| Compound | Symmetry | Functional | E_vac − E_VBM (HSE06) [eV] | EA (HSE06) [eV] |
|---|---|---|---|---|
| KBa₄Sb₃O(100) slab | I4/mcm | HSE06, as a correction to r2SCAN+rVV10 | 2.71 | 1.07 |